crystal; case; method; remark; result
gas-phase reaction Si(CH3)2(N(CH3)2)2 + Si(OH)(OSiH3)3 → Si(CH3)2(N(CH3)2)(OSi(OSiH3)3) + HN(CH3)2; "second reactant: a molecular model of a lone silanol; surface modeled: silica"; transition-state theory with Eckart tunneling on PBE0-D3(BJ)//ωB97X-D3(BJ); "not checked against measurements; part of the path wasn't followed, so the barrier may be higher"; "log10 of the high-pressure-limit rate constant (cm³ molecule⁻¹ s⁻¹) at 100 °C -22.1; log10 of the high-pressure-limit rate constant (cm³ molecule⁻¹ s⁻¹) at 200 °C -21.3; log10 of the high-pressure-limit rate constant (cm³ molecule⁻¹ s⁻¹) at 300 °C -20.8; log10 of the high-pressure-limit rate constant (cm³ molecule⁻¹ s⁻¹) at 400 °C -20.4"
protonolysis reaction TiF₄(g) + HCOOH(g) → Ti(HCOO)F₃(g) + HF(g); -; transition-state theory with Eckart tunneling on PW6B95-D3(BJ)//ωB97X-D3(BJ); the same calculation in ωB97M-V missed its lab check on rates; "log10 of the high-pressure-limit rate constant (cm³ molecule⁻¹ s⁻¹) at 100 °C -18.3; log10 of the high-pressure-limit rate constant (cm³ molecule⁻¹ s⁻¹) at 200 °C -17.3; log10 of the high-pressure-limit rate constant (cm³ molecule⁻¹ s⁻¹) at 300 °C -16.6; log10 of the high-pressure-limit rate constant (cm³ molecule⁻¹ s⁻¹) at 400 °C -16.1"
gas-phase ligand-exchange reaction WBr₅ + Si₂H₆ → WHBr₄ + SiH₃SiH₂Br; -; transition-state theory with Eckart tunneling on ωB97M-V//ωB97X-D3(BJ); "not checked against measurements; strong spin-orbit coupling is left out"; "log10 of the high-pressure-limit rate constant (cm³ molecule⁻¹ s⁻¹) at 100 °C -21.5; log10 of the high-pressure-limit rate constant (cm³ molecule⁻¹ s⁻¹) at 200 °C -20.2; log10 of the high-pressure-limit rate constant (cm³ molecule⁻¹ s⁻¹) at 300 °C -19.3; log10 of the high-pressure-limit rate constant (cm³ molecule⁻¹ s⁻¹) at 400 °C -18.6"
gas-phase oxidative addition Ir(Me-amd)(CO)2 + H2 → IrH2(Me-amd)(CO)2; Me-amd: N,N'-dimethylacetamidinate; transition-state theory with Eckart tunneling on ωB97M-V//ωB97X-D3(BJ); "this method missed its lab check on rates; may be far slower at low pressure"; "log10 of the high-pressure-limit rate constant (cm³ molecule⁻¹ s⁻¹) at 100 °C -22.9; log10 of the high-pressure-limit rate constant (cm³ molecule⁻¹ s⁻¹) at 200 °C -20.6; log10 of the high-pressure-limit rate constant (cm³ molecule⁻¹ s⁻¹) at 300 °C -19.1; log10 of the high-pressure-limit rate constant (cm³ molecule⁻¹ s⁻¹) at 400 °C -18.0"
gas-phase reaction HfCpCl3 + cyclo[OSiH2OSiH2OSiH2] → Hf(OSiH2OSiH2OSiH2(cyclo[CHCHCHCHCH]))Cl3; "second reactant: a molecular model of a siloxane ring of three Si; surface modeled: silica"; transition-state theory with Eckart tunneling on r2SCAN-D4//ωB97X-D3(BJ); not checked against measurements; "log10 of the high-pressure-limit rate constant (cm³ molecule⁻¹ s⁻¹) at 100 °C -40.7; log10 of the high-pressure-limit rate constant (cm³ molecule⁻¹ s⁻¹) at 200 °C -35.5; log10 of the high-pressure-limit rate constant (cm³ molecule⁻¹ s⁻¹) at 300 °C -32.1; log10 of the high-pressure-limit rate constant (cm³ molecule⁻¹ s⁻¹) at 400 °C -29.6"
the gas-phase ligand exchange SiH2I2 + BH3 → SiH3I + BH2I; -; transition-state theory with Eckart tunneling on ωB97M-V//ωB97X-D3(BJ); not checked against measurements; "log10 of the high-pressure-limit rate constant (cm³ molecule⁻¹ s⁻¹) at 100 °C -19.9; log10 of the high-pressure-limit rate constant (cm³ molecule⁻¹ s⁻¹) at 200 °C -18.5; log10 of the high-pressure-limit rate constant (cm³ molecule⁻¹ s⁻¹) at 300 °C -17.6; log10 of the high-pressure-limit rate constant (cm³ molecule⁻¹ s⁻¹) at 400 °C -16.9"
homogeneous gas-phase silylation step SiH₃N(CH₃)₂ + SiH₂Cl₂ → CH₃N(CH₃)SiH₂SiHCl₂ + H₂; -; transition-state theory with Eckart tunneling on ωB97M-V//ωB97X-D3(BJ); not checked against measurements; "log10 of the high-pressure-limit rate constant (cm³ molecule⁻¹ s⁻¹) at 100 °C -46.4; log10 of the high-pressure-limit rate constant (cm³ molecule⁻¹ s⁻¹) at 200 °C -39.9; log10 of the high-pressure-limit rate constant (cm³ molecule⁻¹ s⁻¹) at 300 °C -35.6; log10 of the high-pressure-limit rate constant (cm³ molecule⁻¹ s⁻¹) at 400 °C -32.5"
the gas-phase silylation Ru(C2H5)Cp(CO)2 + Si2H6 → Ru(SiH3)Cp(CO)2 + SiH3CH2CH3; -; transition-state theory with Eckart tunneling on PBE0-D3(BJ)//ωB97X-D3(BJ); "not checked against measurements; part of the path wasn't followed, so the barrier may be higher"; "log10 of the high-pressure-limit rate constant (cm³ molecule⁻¹ s⁻¹) at 100 °C -39.2; log10 of the high-pressure-limit rate constant (cm³ molecule⁻¹ s⁻¹) at 200 °C -34.2; log10 of the high-pressure-limit rate constant (cm³ molecule⁻¹ s⁻¹) at 300 °C -30.9; log10 of the high-pressure-limit rate constant (cm³ molecule⁻¹ s⁻¹) at 400 °C -28.5"
gas-phase reaction SiCl3(CH2CH2CH3) + cyclo[NHSiH2NHSiH2] → SiCl2(CH2CH2CH3)(NHSiH2NHSiH2Cl); "second reactant: a molecular model of a silazane ring of two Si; surface modeled: silicon nitride"; transition-state theory with Eckart tunneling on PW6B95-D3(BJ)//ωB97X-D3(BJ); "not checked against measurements; a structure keeps a stray imaginary mode; part of the path wasn't followed, so the barrier may be higher"; "log10 of the high-pressure-limit rate constant (cm³ molecule⁻¹ s⁻¹) at 100 °C -20.1; log10 of the high-pressure-limit rate constant (cm³ molecule⁻¹ s⁻¹) at 200 °C -19.2; log10 of the high-pressure-limit rate constant (cm³ molecule⁻¹ s⁻¹) at 300 °C -18.7; log10 of the high-pressure-limit rate constant (cm³ molecule⁻¹ s⁻¹) at 400 °C -18.2"
the gas-phase reaction SiCl3(CH2CH2CH3) + SiH(OSiH3)3 → Si(OSiH3)3(SiCl2(CH2CH2CH3)) + HCl; "second reactant: a molecular model of a hydride; surface modeled: silica"; transition-state theory with Eckart tunneling on PBE0-D3(BJ)//ωB97X-D3(BJ); not checked against measurements; "log10 of the high-pressure-limit rate constant (cm³ molecule⁻¹ s⁻¹) at 100 °C -46.4; log10 of the high-pressure-limit rate constant (cm³ molecule⁻¹ s⁻¹) at 200 °C -40.0; log10 of the high-pressure-limit rate constant (cm³ molecule⁻¹ s⁻¹) at 300 °C -35.7; log10 of the high-pressure-limit rate constant (cm³ molecule⁻¹ s⁻¹) at 400 °C -32.7"
gas-phase oxidative addition WCp2 + H2 → WH2Cp2; -; transition-state theory with Eckart tunneling on ωB97M-V//ωB97X-D3(BJ); "this method missed its lab check on rates; spin-contaminated; needs a change of spin, so may be far slower; may be far slower at low pressure; strong spin-orbit coupling is left out"; "log10 of the HPL rate coefficient (cm³ molecule⁻¹ s⁻¹) on the singlet PES at 100 °C -17.9; log10 of the HPL rate coefficient (cm³ molecule⁻¹ s⁻¹) on the singlet PES at 200 °C -16.5; log10 of the HPL rate coefficient (cm³ molecule⁻¹ s⁻¹) on the singlet PES at 300 °C -15.5; log10 of the HPL rate coefficient (cm³ molecule⁻¹ s⁻¹) on the singlet PES at 400 °C -14.8"
gas-phase silylation Ni(CH2CHCH2)Cp + SiH4 → Ni(CH2CHCH2)(SiH3) + CpH; -; transition-state theory with Eckart tunneling on PBE0-D3(BJ)//ωB97X-D3(BJ); "not checked against measurements; part of the path wasn't followed, so the barrier may be higher"; "log10 of the high-pressure-limit rate constant (cm³ molecule⁻¹ s⁻¹) at 100 °C -29.3; log10 of the high-pressure-limit rate constant (cm³ molecule⁻¹ s⁻¹) at 200 °C -24.6; log10 of the high-pressure-limit rate constant (cm³ molecule⁻¹ s⁻¹) at 300 °C -22.1; log10 of the high-pressure-limit rate constant (cm³ molecule⁻¹ s⁻¹) at 400 °C -20.6"
protonolysis reaction GaF₃(g) + HCl(g) → GaClF₂(g) + HF(g); -; transition-state theory with Eckart tunneling on PBE0-D3(BJ)//ωB97X-D3(BJ); "the same calculation in ωB97M-V missed its lab check on rates; overstated, as the saddle lies below the reactants"; "log10 of the high-pressure-limit rate constant (cm³ molecule⁻¹ s⁻¹) at 100 °C -9.4; log10 of the high-pressure-limit rate constant (cm³ molecule⁻¹ s⁻¹) at 200 °C -9.4; log10 of the high-pressure-limit rate constant (cm³ molecule⁻¹ s⁻¹) at 300 °C -9.6; log10 of the high-pressure-limit rate constant (cm³ molecule⁻¹ s⁻¹) at 400 °C -9.9"
the gas-phase protolysis SiH3N(CH3)2 + HCOOH → SiH2(N(CH3)2)(OCHO) + H2; -; transition-state theory with Eckart tunneling on PBE0-D3(BJ)//ωB97X-D3(BJ); the same calculation in ωB97M-V missed its lab check on rates; "log10 of the high-pressure-limit rate constant (cm³ molecule⁻¹ s⁻¹) at 100 °C -25.5; log10 of the high-pressure-limit rate constant (cm³ molecule⁻¹ s⁻¹) at 200 °C -23.3; log10 of the high-pressure-limit rate constant (cm³ molecule⁻¹ s⁻¹) at 300 °C -21.9; log10 of the high-pressure-limit rate constant (cm³ molecule⁻¹ s⁻¹) at 400 °C -20.8"
gas-phase reaction MoH2Cp2 + Si(OH)(NH2)3 → MoH(OSi(NH2)3)Cp2 + H2; "second reactant: a molecular model of a silanol on nitride; surface modeled: silicon nitride"; transition-state theory with Eckart tunneling on PBE0-D3(BJ)//ωB97X-D3(BJ); not checked against measurements; "log10 of the high-pressure-limit rate constant (cm³ molecule⁻¹ s⁻¹) at 100 °C -43.0; log10 of the high-pressure-limit rate constant (cm³ molecule⁻¹ s⁻¹) at 200 °C -37.2; log10 of the high-pressure-limit rate constant (cm³ molecule⁻¹ s⁻¹) at 300 °C -33.4; log10 of the high-pressure-limit rate constant (cm³ molecule⁻¹ s⁻¹) at 400 °C -30.7"
gas-phase reaction Ru(C2H5)Cp(CO)2 + Si(NH2)4 → Ru(NH2)Cp(CO)2 + Si(NH2)3(CH2CH3); "second reactant: a molecular model of an amino group; surface modeled: silicon nitride"; transition-state theory with Eckart tunneling on PW6B95-D3(BJ)//ωB97X-D3(BJ); "not checked against measurements; another of the model's groups binds in the highest saddle, which may lie too low; part of the path wasn't followed, so the barrier may be higher"; "log10 of the high-pressure-limit rate constant (cm³ molecule⁻¹ s⁻¹) at 100 °C -46.8; log10 of the high-pressure-limit rate constant (cm³ molecule⁻¹ s⁻¹) at 200 °C -40.5; log10 of the high-pressure-limit rate constant (cm³ molecule⁻¹ s⁻¹) at 300 °C -36.5; log10 of the high-pressure-limit rate constant (cm³ molecule⁻¹ s⁻¹) at 400 °C -33.6"